Ti2MoGeSi5 (space group C2) was studied in DFT-PBEsol, where its volume equals 13.8 Å³/atom.
Within BEEF-vdW, BaHfV2O8 (space group P-3m1, trigonal) is found to have a lowest optical phonon at the zone centre (negative if imaginary) of 19.14 cm⁻¹.
Within DFT (r2SCAN), GaAl2P3 (space group Imm2, orthorhombic) is found to have a longest distance from Al to its first shell of neighbours of 2.368 Å.
In3Zn2Sn (space group P4/mmm) was studied in vdW-DF-cx, where its density of states within about 0.2 eV of the Fermi level equals 0.424 states/eV per atom.
Within mTASK, BaSrCdB2O6 (space group Cm, monoclinic) is found to have a mean electron mass of 0.51 m_e.
La2RhGa (space group P4/mmm, tetragonal) was studied in PBEsol+DMFT, where its largest lasting moment of a d shell in the paramagnet equals 0.067 μB, its largest instantaneous moment of a d shell equals 1.221 μB and its mass enhancement of the quasiparticles equals 1.033.
Within DFT-PBEsol, La3CuGe3 (space group Imm2) (-1% biaxial strain in the (001) plane) is found to have a volume of 23.7 Å³/atom.
Within HISS, Nb2Ru (space group P-3m1, trigonal) (at 4 GPa) (remark: without LO-TO splitting) is found to have a top optical phonon of 271 cm-1.
Within DFT-PBEsol, Cr4Mg (space group I4/m) is found to have a volume of 12.3 Å³/atom.
Within PET-OMat-S (machine-learned potential), fergusonite lanthanum niobate (space group C2/c, monoclinic) (remark: doubtful) is found to have a mean lattice thermal conductivity at 300 K of 3.108 W/(m K) and a mean lattice thermal conductivity at 300 K with a single isotope of each element of 3.109 W/(m K).
Within HSE12s, Mg5Y (space group Cmmm) (+2.4% shear strain between [001] and [100]) is found to have a density of states within about 0.2 eV of the Fermi level of 0.482 states/eV per atom, an energy relative to the unstrained cell of 1.562 meV/atom and a shear stress of 0.839 GPa.
ScSn2TaO6 (space group Amm2, orthorhombic) was studied in DFT (LDA), where its volume equals 13.2 Å³/atom.
Cu2GeS2Se (space group Imm2, orthorhombic) (+0.5% equibiaxial strain in (001)) was studied in HISS, where its volume equals 19.6 Å³/atom.
D019 Ti3Ga was studied in PBEsol+DMFT, where its largest lasting moment of a d shell in the paramagnet equals 0.179 μB, its largest instantaneous moment of a d shell equals 1.669 μB and its mass enhancement of the quasiparticles equals 1.242.
La3FeO (space group Pm-3m, cubic) was studied in SevenNet-l3i5 (machine-learned potential), where its highest zone-centre vibration of the computed cell equals 329.0 cm⁻¹.
ZrV2O4 (space group Imma, orthorhombic) was studied in hybrid DFT (HSE06), where its density equals 5.824 g/cm³, its mean distance to the nearest neighbour equals 2.089 Å, its lattice constant a equals 6.610 Å, its lattice constant b equals 6.615 Å, its lattice constant c equals 6.706 Å and its mean distance from the Zr site to its 4 nearest neighbours equals 2.081 Å.
ordered In0.8Al0.2P0.6Sb0.4 (space group Imm2, orthorhombic) was studied in HLE17, where its calculated smallest direct gap equals 0.230 eV.
Within DFT-PBEsol, ScIrAg6 (space group Fm-3m, cubic) (constrained to the ScIrRh6 lattice) is found to have an electron-phonon coupling constant λ of 0.225 and an electrons' mean free path at 300 K of 8.219 nm.
SrLa2Al2 (space group Cmmm, orthorhombic) was studied in DFT-PBEsol (remark: without LO-TO splitting), where its top optical phonon equals 333 cm-1.
Within hybrid DFT (HSE06), ordered Ba0.25Sr0.5Ca0.25Se (space group P2/m, monoclinic) (-1% uniaxial strain parallel to [100]) is found to have a lowest optical phonon at the zone centre (negative if imaginary) of 64.17 cm⁻¹.
CaRuCu2 (space group R3m, rhombohedral) was studied in HISS, where its calculated band gap equals 0.00 eV.
GeCu (space group P63/mmc, hexagonal) was studied in TM, where its energy of formation equals 0.05 eV/atom.
Within DFT-PBEsol, CdSnZn2Te4 (space group I-4, tetragonal) is found to have a volume of 33.1 Å³/atom.
Within optB88-vdW, Pd2Au2Zn (space group I4/mmm, tetragonal) is found to have a density of states within about 0.2 eV of the Fermi level of 0.269 states/eV per atom.
Within DFT-PBEsol, Pt5Au (space group P4/mmm, tetragonal) (-2.4% equibiaxial strain in (001)) is found to have a lowest optical phonon at the zone centre (negative if imaginary) of 40.38 cm⁻¹.
Within DFT-PBEsol, Ag4Pt2GaGe (space group P-6m2, hexagonal) (constrained to the Mg4Pt2GaGe lattice) is found to have a density of states within about 0.2 eV of the Fermi level of 0.429 states/eV per atom.
Within DFT (r2SCAN), Cs2LiInI4 (space group P2/m, monoclinic) is found to have a volume of 46.2 Å³/atom.
Within DFT (LDA), S (space group C2/m) is found to have a calculated band gap of 0.36 eV. As measured, S (native sulfur, Fddd) has a band gap of 2.6 eV (approximate).
Within optB88-vdW, RbAlSi (space group P-6m2, hexagonal) (constrained to the CsAlSi lattice) is found to have a lowest optical phonon at the zone centre (negative if imaginary) of 66.28 cm⁻¹.
L10 MnPd (space group P4/mmm, tetragonal) (+3% strain along the [001] axis, no transverse cell relaxation) was studied in DFT (r2SCAN), where its net moment equals 0.00 μB/atom.
Within HSEsol, GdIr2Si2 (space group I4/mmm, tetragonal) (+2% equibiaxial strain in (001)) is found to have a density of states within about 0.4 eV of the Fermi level of 0.246 states/eV per atom, a largest spin moment on one atom of 7.134 μB, an energy relative to the unstrained cell of 17.23 meV/atom and a mean in-plane stress, positive in tension of 8.236 GPa.
Within EAM (force field), TiTa4Mo (space group C2/m) (-1.5% uniaxial strain along [100]) is found to have a lowest optical phonon at the zone centre (negative if imaginary) of 78.48 cm⁻¹.